First-principles data

We ran HSE06 ΔSCF on r2SCAN+rVV10 geometries on an N atom (bonded to 2 C and Zr, and to Hf of the surface) of intact adsorbed ZrCp(NMe2)3 on surface-fluorinated (-111)-oriented monoclinic HfO2 (fluorine areal density 18.3 nm⁻²) (coverage 0.76 × 10¹⁴ cm⁻²) (remark: not checked against measurements; the surface is metastable, as it has a lower form; partly dissociated, with a bond stretched by over 18%; a bond of the surface opens) and found that its N 1s CLS relative to gas-phase ZrCp(NMe2)3 reference (N bonded to 2 C and Zr, mean over 3 atoms) is 2.77 eV. When a N_B-Si_B pair in h-BN (at the measured lattice, charge +1, atom: N with 3 N at 1.46 to 1.49 Å, part of the defect) is calculated with PBEsol ΔSCF on r2SCAN geometries (remark: such values missed their lab check), the N 1s core-level binding energy shift from the defect-free crystal is 4.51 eV.